CN in Pnnm, (010) biaxial strain, ε_∥ = -4.5%, ε_⊥ = 0 / HISS / lowest q = 0 optical phonon frequency ν_opt (minus sign if imaginary): 402.0 1/cm
ZrHfZn in I4mm / DFT (r2SCAN) / lowest q = 0 optical phonon frequency ν_opt (minus sign if imaginary): 137.4 1/cm
ordered AlAs₀.₂₅Sb₀.₇₅ in I4̄2m / MACE-MPA-0 (machine-learned potential) / lowest q = 0 optical phonon frequency ν_opt (minus sign if imaginary): 72.12 1/cm
ordered Na₀.₅Li₁.₅Te in P4̄m2 / PET-MAD-S 1.6+D3(BJ) (machine-learned potential) / lowest q = 0 optical phonon frequency ν_opt (minus sign if imaginary): 68.75 1/cm / average lattice thermal conductivity at 300 K: 3.088 W/(m·K) / κ_L (⊥ c, 300 K): 3.266 W/(m·K) / c-axis κ_lat at 300 K: 2.732 W/(m·K) / average lattice thermal conductivity of the isotopically pure crystal at 300 K: 3.154 W/(m·K)
Au4SiP in R-3m / hybrid DFT (HSE06) / lowest q = 0 optical phonon frequency ν_opt (minus sign if imaginary): 41.58 1/cm
HfZr₂TiO₈ in P4̄2m, under biaxial strain of -1% in the (100) plane / DFT (r2SCAN) / lowest q = 0 optical phonon frequency ν_opt (minus sign if imaginary): 114.8 1/cm / mean electronic dielectric constant ε_∞: 5.244 / orientationally averaged refractive index in the long-wavelength limit: 2.290
Ga₂Al₂P₃Bi in P3m1 / SevenNet-0 (machine-learned potential) / lowest q = 0 optical phonon frequency ν_opt (minus sign if imaginary): 31.33 1/cm
SrCaO2 in P4/mmm, at 2 GPa / DFT-PBEsol / lowest q = 0 optical phonon frequency ν_opt (minus sign if imaginary): 150.8 1/cm / average lattice thermal conductivity at 300 K: 8.291 W/(m·K) / κ_L (⊥ c, 300 K): 8.540 W/(m·K) / c-axis κ_lat at 300 K: 7.792 W/(m·K) / average lattice thermal conductivity of the isotopically pure crystal at 300 K: 8.344 W/(m·K)
Cu₂HgSiSe₄ in I4̄2m / PET-OMAD-S (machine-learned potential) / lowest q = 0 optical phonon frequency ν_opt (minus sign if imaginary): 33.74 1/cm / average lattice thermal conductivity at 300 K: 1.415 W/(m·K) / κ_L (⊥ c, 300 K): 1.549 W/(m·K) / c-axis κ_lat at 300 K: 1.147 W/(m·K) / average lattice thermal conductivity of the isotopically pure crystal at 300 K: 1.421 W/(m·K)
YZn2GaAl in Imm2 / MACE-MPA-0 (machine-learned potential) / lowest q = 0 optical phonon frequency ν_opt (minus sign if imaginary): 77.27 1/cm
GaB4As3PSb in P1, -2.4% uniaxial strain along [100] / DFT-PBEsol / lowest q = 0 optical phonon frequency ν_opt (minus sign if imaginary): 143.6 1/cm / mean electronic dielectric constant ε_∞: 11.45 / orientationally averaged refractive index in the long-wavelength limit: 3.384
BaSrSn2Te4 in P2/m / DFT-PBEsol / lowest q = 0 optical phonon frequency ν_opt (minus sign if imaginary): 37.60 1/cm
LiFe₂IO₆ in R3 / CAM-B3LYP / lowest q = 0 optical phonon frequency ν_opt (minus sign if imaginary): -65.21 1/cm
Ti₄Pt₄Pb₃Si in Amm2 / DFT (r2SCAN) / lowest q = 0 optical phonon frequency ν_opt (minus sign if imaginary): 65.57 1/cm / average lattice thermal conductivity at 300 K: 7.510 W/(m·K) / average lattice thermal conductivity of the isotopically pure crystal at 300 K: 7.547 W/(m·K)
AlNbO4 in F-43m / DFT-PBEsol / lowest q = 0 optical phonon frequency ν_opt (minus sign if imaginary): 48.17 1/cm / mean electronic dielectric constant ε_∞: 2.314 / orientationally averaged refractive index in the long-wavelength limit: 1.521 / double refraction (n_e − n_o): 0.000
TiNbMoCu in F-43m, -0.5% biaxial strain in the (001) plane / DFT (r2SCAN) / lowest q = 0 optical phonon frequency ν_opt (minus sign if imaginary): 171.8 1/cm